DFT results

[HSE06] Ga2SeTe2(010) (#9), 7.0 Å film: mean distance to the nearest neighbour = 2.448 Å, distance between the film's outermost nuclei = 5.732 Å, shortest distance between two atoms = 2.291 Å
[r2SCAN] Os2AlInO8 (#2): formation energy = -1.66 eV/atom
[PBEsol] WSeO6 (#148): volume = 10.9 Å³/atom
[PBEsol] SrAl2As2 (#194): shear modulus (Hill average) = 38.82 GPa, Young's modulus (Hill average) = 95.60 GPa, elastic constant C11 = 113.7 GPa, elastic constant C12 = 33.35 GPa, elastic constant C13 = 32.12 GPa, elastic constant C33 = 111.0 GPa
[HSEsol] ZrNi4Ag (#216): density of states within about 0.4 eV of the Fermi level = 0.403 states/eV per atom
[HSE06] Mg2Zn6S7Se (#8), neutral Vac_Mg (site 1 of 2), 32-atom cell: calculated widest gap near the Fermi level = 2.472 eV, net spin moment of the cell = 2 μB, largest spin moment on one atom = 0.425 μB
[HISS] TiBi4(001) (#15), 4.5 Å film: work function = 4.11 eV
[HSE06] La4IrSe2S (#10), neutral S_Se (site 2 of 2), 32-atom cell, from the pure elements (remark: doubtful: it includes the strain energy of another functional's geometry): formation energy = -0.05 eV
[HSE06] Cs2NaTlF6 (#225), Au_Tl, 1 in 4 (remark: doubtful: it includes the strain energy of another functional's geometry): substitution energy = 3.95 eV
[PBEsol] WMoS4, Sc substituting for Mo in a sheet, 1 in 6: calculated widest gap near the Fermi level = 1.089 eV, calculated gap between filled and empty levels = 0.000 eV
[r2SCAN] ScAlO3 perovskite, Ge_Al, 12.5% Ge: net spin moment of the cell = 1 μB, largest spin moment on one atom = 0.276 μB
[PBEsol] SnSi3CGe3(010) (#38), 8.2 Å film: surface energy = 0.51 J/m2
[SevenNet-0 (machine-learned potential)] InSbTe2, Se substituting for Te (5-fold site) in a sheet, 1 in 16: substitution energy = -0.34 eV
[r2SCAN+D3(BJ)] La2SeSTe4 (Amm2): density of states within about 0.2 eV of the Fermi level = 0.155 states/eV per atom
[MACE-MPA-0 (machine-learned potential)] NaBi2NbO6 (P21/c): volume = 14.3 Å³/atom
[r2SCAN] Hf4Ti8BiSb3 (#8): density of states within about 0.4 eV of the Fermi level = 0.747 states/eV per atom, energy of mixing from HfTi2Sb and HfTi2Bi in the Cmcm structure = 1.956 meV/atom
[DD-RSH-CAM] triclinic CaSi2O5, Sn_Si (site 5 of 5), 1 in 8: calculated widest gap near the Fermi level = 7.853 eV, calculated gap between filled and empty levels = 7.853 eV
[HSEsol] CoCrAs2(100) (#31), 6.9 Å film: calculated band gap = 0.00 eV
[r2SCAN+D3(BJ)] Ir2Cu3Al5 (C2/m), neutral Ir interstitial, 30-atom cell: density of states within about 0.4 eV of the Fermi level = 0.303 states/eV per atom
[HSE06] TaNb3AsP3 (#8), Ge_P (site 5 of 6), 1 in 12: density of states within about 0.4 eV of the Fermi level = 0.194 states/eV per atom
[AM05] Hf2Co12Si7 (#174), Pt_Co (4-fold site), 1 in 24 (remark: doubtful: it includes the strain energy of another functional's geometry): substitution energy = -0.09 eV
[PBEsol] chalcopyrite-ordered InGaAs2(110), 12.5 Å film: ionization energy = 4.89 eV
[WC] V4W3Cr(110) (#123), 4.3 Å film (remark: doubtful: it includes the strain energy of another functional's geometry): surface energy = 3.33 J/m2
[r2SCAN] Mg4CuIn(001) (#15), 9.9 Å film: work function = 3.59 eV